barium tantalum sulfide (BaTaS3), thin (10-10)-oriented layer, with a thickness of about 12 Å / LDA+SOC / computed band gap 0.00 eV
ordered W0.75Mo0.25S2 (Pmm2), neutral S vacancy (site 1 of 4), 24-atom cell, μ_i = μ_i(pure element) / PET-OMat-S (machine-learned potential) (remark: doubtful: it includes the strain energy of another functional's geometry) / defect formation enthalpy ΔH_f 2.88 eV
cubic GeTe (100), 18.0 Å thick layer / SevenNet-l3i5 (machine-learned potential) (remark: doubtful: the cells may differ in a second way, such as a distortion that only some of them made, so their differences needn't come from the stated change) / surface energy σ 0.14 J/m2
ScAlN2 (Pmmm), neutral Al vacancy, under +1.6% of biaxial strain in the (100) plane ({110} on the underlying cubic axes), 64-atom cell / PBEsol / mean radial shift ⟨Δr⟩ of the defect's first neighbours (negative if inward) 0.249 angstrom / maximum host-atom displacement 0.281 angstrom
Pb3S2Se (C2/m) / MS2 (remark: doubtful: it includes the strain energy of another functional's geometry) / E_f -0.53 eV/atom
NaCu2 intermetallic (Fd-3m), La-for-Na substitution, 1 in every 8 substituted / LDA / N(E) within ~0.4 eV of E_F 0.345 states/eV per atom
NbSSe (R3m), 2D sheet, 4-layer slab / PBE+D3(BJ) (remark: doubtful) / vacuum work function 5.64 eV
Janus PtSSe, 2D sheet, thickness 1 layer / PBE+D3(BJ) / cleavage energy E_cl 0.65 J/m2
FeB-type TiSi (Pnma), neutral Ti vacancy, 32-atom cell, Si-rich / r2SCAN / defect formation enthalpy ΔH_f 1.83 eV
Ge5Si9 (R3m), As-for-Ge substitution (site 4 of 5), 1 in every 15 substituted / PBEsol / unit-cell edge length a 3.901 angstrom / c-axis length 66.61 angstrom / doped-site bond distance d_avg, averaged over the 4 nearest neighbours 2.447 angstrom / relative change in volume per atom -0.008 %
In4AsP3 (P-43m), Ge substituting for P, 1 in 12 / PBEsol (remark: doubtful: it includes the strain energy of another functional's geometry) / substitution energy E_sub 1.24 eV
ordered Ge0.75Si0.25 (P-4m2), Ga-for-Ge substitution (next to 4 Ge), 1 in every 24 substituted / r2SCAN (remark: doubtful: it includes the strain energy of another functional's geometry) / substitution energy E_sub 0.09 eV
ordered CsGaTe0.5S1.5 (P1) / PBE / CBM effective mass 0.80 m₀
barium ruthenium phosphide (BaRu2P2) (I4/mmm), neutral P vacancy, 25-atom cell, μ_i = μ_i(pure element) / PBE (remark: doubtful: it includes the strain energy of another functional's geometry) / defect formation enthalpy ΔH_f 4.54 eV
Sc2CS (R3m), neutral C vacancy, 28-site supercell / PBE / net spin magnetic moment per cell 2 Bohr magnetons / maximum local spin moment 0.651 Bohr magnetons
CoNi2Si6 (P-3m1), (10-10) surface, 13.2 Å film / r2SCAN (remark: doubtful) / N(E) within ~0.2 eV of E_F 0.297 states/eV per atom
nickel copper antimonide (NiCuSb2) (P-3m1) / AM05 / N(E) within ~0.2 eV of E_F 0.385 states/eV per atom / mean Fermi speed 7.252 10⁵ m/s
ordered ScAl0.5Ga0.5O3 (R3) / PBE / enthalpy of mixing ΔH_mix from the R3c end members ScAlO3 and ScGaO3 4.136 meV per atom
AlInGa4P4As2 (Cm) / PET-MAD-S 1.6 (machine-learned potential) / volume per atom 21.9 Å^3/atom
titanium iridium nickel germanide (Ti2IrNiGe2) (Pmn2_1), (100) surface plane, 5.8 Å thick layer / PBE / vacuum work function 4.49 eV
Si2CGe (11-20) (R3m), 8.4 Å thick layer / PBEsol / mean NN distance 2.018 angstrom / separation of the film's two opposite outermost atomic planes 8.272 angstrom / shortest interatomic distance 1.831 angstrom
r-BN (R3m), sheet, 2 layers / PBE0@PBE (remark: doubtful) / valence band maximum below the vacuum level 6.93 eV
BiSbSTe2 (R3m), 2D sheet, thickness 1 layer / HSE06 (remark: doubtful) / valence band maximum below the vacuum level 6.05 eV
C15 HfZn2, W-for-Hf substitution, 1 in every 8 substituted / LDA (remark: doubtful: it includes the strain energy of another functional's geometry) / substitution energy E_sub 0.77 eV